When the band of the Si-H stretch of SiH bonded to three Si (2 modes per cell) at the reacting site after the step Cl* + H* → HCl(g) (at two bonded surface atoms (Ge-Cl and Ge-H)) on otherwise H-passivated (110) surface of Si (1.3 nm² cell) is calculated with GGA-PBEsol (remark: not checked against measurements; the product may have lower forms), the infrared intensity (per cell, field normal to the surface) is 18 km/mol.
We ran GGA-PBEsol on the band of the antisymmetric Si-Cl stretch of Cl bonded to Si (one mode per cell) at the reacting site after the step SiH2Cl2(g) → SiHCl2* + H* (at the two atoms of one dimer (bare Si and bare Si)) on clean Si0.5Ge0.5(001)-2×1 (2.5 nm² cell) (remark: not checked against measurements; the product may have lower forms; rough, from few k-points) and found that its infrared intensity (per cell, summed over both in-plane directions) is 110 km/mol.
When the band of the wag of SiH2 bonded to Cl and O (mixed with the scissor of SiH2 bonded to Cl and O; bend of OH bonded to two Al; one mode per cell) at the reacting site after the step O-H* + SiH2Cl2 → O-SiH2Cl* + HCl on α-Al2O3(0001) (hydroxylated, bridging OH: 15.3 nm⁻²) (1.4 nm² cell) is calculated with r2SCAN+rVV10 (remark: not checked against measurements; the product may have lower forms), the infrared intensity (per cell, field normal to the surface) is 17 km/mol.
When the band of the N-H stretch of NH bonded to Mo and N (mixed with the antisymmetric N-H stretch of hydrogen-bonded NH2 bonded to N; one mode per cell) at the reacting site after the step N-MoF5* + N2H4 → N-MoF4(NHNH2)* + HF (earlier: MoF6 binds at N-H and loses F as HF; one surface proton had also moved) on β-Si3N4(0001) functionalized with NH2 at 6.0/nm² and NH at 6.0/nm² (1.5 nm² cell) is calculated with rev-vdW-DF2 (remark: not checked against measurements; the product may have lower forms), the infrared intensity (per cell, field normal to the surface) is 4.1 km/mol.
When the band of the O-H stretch of OH bonded to Si (2 modes per cell) at the reacting site before the step O-H* + SiH3(NiPr2) → O-SiH3* + HNiPr2 on a-SiO2 (4.1 OH/nm²) (1.5 nm² cell) is calculated with r2SCAN+rVV10 (remark: not checked against measurements; one small patch, and a learned potential made the glass), the infrared intensity (per cell, field normal to the surface) is 110 km/mol.
When the band of the bend of PH bonded to two In and P (the higher in wavenumber of 2 such; 4 modes per cell) on InP(100)-(2×2), ending in P dimers with one H each (1.4 nm² cell) is calculated with GGA-PBEsol (remark: not checked against measurements), the infrared intensity (per cell, field normal to the surface) is 1.2 km/mol.
We ran rev-vdW-DF2 on the band of the antisymmetric N-H stretch of weakly hydrogen-bonded NH2 bonded to Al and Hf (one mode per cell) at the reacting site after the step N-H* + Hf(NMe2)4 → N-Hf(NMe2)3* + HNMe2 on AlN(10-10) surface with each top-layer Al capped by one NH2 and each top-layer N by one H (0.9 nm² cell) (remark: not checked against measurements; the product may have lower forms) and found that its infrared intensity (per cell, field normal to the surface) is 1.5 km/mol.
We ran GGA-PBEsol on the band of the bend of NH bonded to three Ga (2 modes per cell) at the reacting site before the step H* + H* → H2(g) (at two bonded surface atoms (Ga-H and N-H)) on otherwise clean GaN(10-10) (1.3 nm² cell) (remark: not checked against measurements) and found that its infrared intensity (per cell, field normal to the surface) is 5.6 km/mol.
We ran r2SCAN+rVV10 on the band of the bend of NH bonded to C and two Cu (the 2nd highest in wavenumber of 4 such; one mode per cell) at the reacting site after the step aniline → NHPh* + H* (aniline dissociates at a bond to H) on clean (111) surface of copper (0.9 nm² cell) (remark: not checked against measurements; the product may have lower forms) and found that its infrared intensity (per cell, field normal to the surface) is 2.4 km/mol.